Calculated properties

When an O atom (neighbours In at 2.05 Å (which has 4 O), In at 2.08 Å (5 O), In at 2.13 Å (6 O)) in InGaZnO4 in a low-density amorphous state at 5.24 g/cm³ (pristine structure from quench run 8) is calculated with HSE06 ΔSCF on r2SCAN geometries (remark: not checked against measurements; a learned potential made the glass), the O 1s core-level binding energy shift relative to the O average in the defect-free film is -0.21 eV. When an O atom (in ClMoO2; bonded to Mo, and to Ru of the surface; one of 2 alike) of reacted MoO2Cl2 (split into ClMoO2 (on O and Ru) and Cl (on Ru)) on Ru(0001), with a quarter layer of O in hcp hollows (2×2) (coverage 0.99 per nm²) is calculated with r2SCAN ΔSCF on r2SCAN+rVV10 geometries (remark: not checked against measurements; other products may be lower), the chemical shift of the oxygen 1s binding energy relative to oxygen bonded to molybdenum in MoO2Cl2 vapour, corrected by adding the work function of the adsorbate-free surface is -3.26 eV, the initial-state part of BE(O 1s) + Φ(adsorbate-free surface) − BE(1s of Mo-bonded O in MoO2Cl2 gas) is -0.34 eV and the O 1s core-level shift minus its initial-state part, both relative to O bonded to Mo in gas-phase MoO2Cl2 and with the adsorbate-free surface work function added is -2.92 eV. We ran HSE06 ΔSCF on r2SCAN geometries on an O atom (neighbours Zn at 1.84 Å (which has 3 O), Zn at 1.89 Å (4 O), Zn at 1.94 Å (4 O); 2.89 Å from the defect) at an O vacancy (charge 0; the missing O was bonded to 1 Ga and 2 Zn; nearest metals Ga at 1.6 Å, Zn at 1.7 Å, Zn at 2.4 Å, Zn at 2.8 Å and Zn at 2.8 Å) in non-crystalline Ga-Zn oxide of metal composition Ga:Zn = 1:5 (remark: not checked against measurements; a learned potential made the glass) and found that its O 1s core-level binding energy shift relative to the O average in the defect-free film is -0.68 eV. When an O atom (bonded to 1 Nb at 1.94 Å and 2 Hf at 2.05 to 2.24 Å; bonded to the added Nb; 4.3 Å into the monoclinic HfO2(010) from the electrode's outer plane) at Nb on Hf's site (2.9 Å into the monoclinic HfO2(010) from the electrode's outer plane) in a stack of TiN(001)/monoclinic HfO2(010)/TiN(001) capacitor with excess oxygen (3.7 atoms/nm²) is calculated with r2SCAN ΔSCF (remark: atoms' shifts narrowly missed their lab check; one small model of the interface), the XPS binding-energy shift of O 1s from the same atom's defect-free value is -0.01 eV. We ran r2SCAN ΔSCF on an O atom (of a hydroxyl; neighbours Zn at 1.89 Å (which has 4 O), Zn at 2.13 Å (6 O); H at 0.967 Å; 0.97 Å from the defect) at interstitial H (charge -1; as a hydroxyl; nearest metals Ga at 2.3 Å, Zn at 2.3 Å, Zn at 2.4 Å, Zn at 2.6 Å and Zn at 2.7 Å) in non-crystalline Ga-Zn oxide of metal composition Ga:Zn = 1:2 (remark: a learned potential made the glass; metals trap two of the electrons, and in HSE06 such forms are almost never as stable as charge +1; includes a lasting rearrangement of the glass; without the cell's charged background, about 0.2 eV higher per unit of positive charge) and found that its O 1s core-level binding energy shift relative to the O average in the defect-free film is 0.44 eV. We ran HSE06 ΔSCF on r2SCAN geometries on an O atom (neighbours In at 2.05 Å (which has 4 O), In at 2.25 Å (6 O), In at 2.27 Å (6 O), Zn at 2.28 Å (4 O); 1.96 Å from the defect) at an O vacancy (charge +2; the missing O was bonded to 1 In and 3 Zn; nearest metals Zn at 1.9 Å, Zn at 2.1 Å, In at 2.2 Å, Zn at 2.5 Å and Zn at 3.6 Å) in amorphous oxide with a metal composition of In:Ga:Zn = 1:1:4 (remark: not checked against measurements; a learned potential made the glass; without the cell's charged background, about 0.2 eV higher per unit of positive charge) and found that its O 1s core-level binding energy shift relative to the O average in the defect-free film is 0.47 eV. When an O atom (bonded to 3 Al at 1.81 to 1.82 Å; 3.7 Å into the amorphous Al2O3 from the electrode's outer plane) in a stack of amorphous Al2O3 layer between (001)-oriented TaN electrodes with an additional 4.8 oxygen atoms per square nanometre is calculated with PBEsol ΔSCF on r2SCAN geometries (remark: atoms' shifts narrowly missed their lab check; one small model of the interface; the stack has a lower, rebuilt form; the shift's zero is unsure by a few tenths of an eV), the core-level shift (CLS) of O 1s from its mean binding energy in amorphous Al2O3 between 3 and 5.5 Å from the metal is 0.38 eV, the O 1s binding energy shift due to initial-state effects, relative to the mean over O atoms in the amorphous Al2O3 lying 3 to 5.5 Å from the metal is 0.51 eV and the final-state contribution to the O 1s core-level shift relative to the mean line in amorphous Al2O3 3 to 5.5 Å from the metal is -0.13 eV. When an O atom (of a hydroxyl; neighbours Zn at 1.97 Å (which has 5 O), In at 2.31 Å (5 O), In at 2.34 Å (5 O); H at 0.998 Å; 1.0 Å from the defect) at interstitial H (charge +1; as a hydroxyl; nearest metals Zn at 2.3 Å, Zn at 2.3 Å, In at 2.6 Å, In at 2.9 Å and In at 3.0 Å) in amorphous oxide with a metal composition of In:Ga:Zn = 3:1:2 is calculated with LAK ΔSCF on r2SCAN geometries (remark: a learned potential made the glass; without the cell's charged background, about 0.2 eV higher per unit of positive charge), the O 1s core-level binding energy shift relative to the O average in the defect-free film is 1.61 eV. We ran r2SCAN ΔSCF on r2SCAN+rVV10 geometries on an O atom (in H2O4Ru; bonded to H and Ru, and to Si of the surface; one of 2 alike) of reacted RuO4 (split into Ru (on Si), 2 × OH (with H from the slab, on Si) and 2 × O (on Si)) on H/Si(111) (1 ML, one H on each top Si) (coverage 0.87 × 10¹⁴ cm⁻²) (remark: not checked against measurements; other products may be lower) and found that its O 1s XPS chemical shift referenced to the O atom bonded to Ru in the free RuO4 molecule is -1.80 eV, its initial-state contribution to the O 1s core-level shift relative to O bonded to Ru in gas-phase RuO4 is -1.15 eV and its O 1s final-state shift (screening part only) vs. Ru-bonded O in RuO4(g) is -0.65 eV. When the mean line of the regular O atoms inside the amorphous Hf0.5Zr0.5O2 in a stack of Hf0.5Zr0.5O2/SiO2/Si(001) is calculated with HSE06 ΔSCF (remark: one small model of the interface; includes this model's interface dipole), the ΔEB(O 1s) relative to the average inside the amorphous SiO2 on the upper channel face is -1.46 eV. We ran PBEsol ΔSCF on r2SCAN+rVV10 geometries on an O atom (bonded to C and Hf; accepting an H bond from O) of intact adsorbed Hf(OMe)4 on hydroxylated m-HfO2(-111) slab with 2.3 singly coordinated and 2.3 bridge-bonded OH groups per nm² of surface (coverage 0.76 × 10¹⁴ cm⁻²) (remark: not checked against measurements; a bond of the surface opens) and found that its EB(O 1s) − EB(O 1s of O bonded to C and Hf in Hf(OMe)4 gas) is -0.87 eV. When an O atom (bonded to 2 Si at 1.62 to 1.63 Å with an angle of 133°; 3.2 Å into the amorphous SiO2 from the electrode's outer plane) in a stack of W(110)–amorphous SiO2–W(110) junction with O added at an areal density of 1.8 nm⁻² is calculated with LAK ΔSCF on r2SCAN geometries (remark: atoms' shifts narrowly missed their lab check; one small model of the interface; the stack has a lower, rebuilt form; the shift's zero is unsure by a few tenths of an eV), the core-level shift (CLS) of O 1s from its mean binding energy in amorphous SiO2 between 3 and 5.5 Å from the metal is -0.29 eV. When an O atom (neighbours In at 2.02 Å (which has 6 O), In at 2.04 Å (5 O), In at 2.18 Å (6 O); 3.59 Å from the defect) at interstitial H (charge -1; as H on metal; nearest metals In at 1.8 Å, In at 2.2 Å, In at 2.8 Å, In at 3.4 Å and In at 3.5 Å) in amorphous In2O3 is calculated with r2SCAN ΔSCF (remark: not checked against measurements; a learned potential made the glass; usually not the lowest form at this charge; without the cell's charged background, about 0.2 eV higher per unit of positive charge), the O 1s core-level binding energy shift relative to the O average in the defect-free film is -0.32 eV. We ran r2SCAN ΔSCF on HSE06 geometries on an O atom (bonded to 1 Si at 1.67 Å, 1 Al at 1.95 Å and 1 Ga at 2.20 Å; 0.8 Å into the amorphous SiO2 from the interface at the metal face (0001) of Al0.25Ga0.75N) in a stack of SiO2 on the polar faces of Al0.25Ga0.75N (remark: atoms' shifts narrowly missed their lab check; one small model of the interface) and found that its oxygen 1s binding energy minus its average over the interior of the amorphous SiO2 layer is -0.26 eV. We ran r2SCAN ΔSCF on an O atom (of a hydroxyl; neighbours Ga at 1.98 Å (which has 5 O), In at 2.32 Å (5 O), In at 2.34 Å (5 O); H at 0.986 Å; 0.99 Å from the defect) at interstitial H (charge +1; as a hydroxyl; nearest metals Ga at 2.4 Å, In at 2.7 Å, In at 2.8 Å, Ga at 2.9 Å and Zn at 3.0 Å) in amorphous oxide with a metal composition of In:Ga:Zn = 2:1:1 (remark: a learned potential made the glass; without the cell's charged background, about 0.2 eV higher per unit of positive charge) and found that its O 1s core-level binding energy shift relative to the O average in the defect-free film is 1.44 eV. We ran r2SCAN ΔSCF on r2SCAN+rVV10 geometries on an O atom (in CHO2; bonded to C, and to Zr of the surface; one of 2 alike) of reacted HCOOH (split into CHO2 (on Zr) and H (on O)) on bare monoclinic ZrO2(-111) (coverage 0.75 per nm²) (remark: not checked against measurements; other products may be lower) and found that its O 1s XPS chemical shift referenced to the O atom bonded to C in the free HCOOH molecule is -1.44 eV, its initial-state contribution to the O 1s core-level shift relative to O bonded to C in gas-phase HCOOH is 0.69 eV and its O 1s final-state shift (screening part only) vs. C-bonded O in HCOOH(g) is -2.13 eV.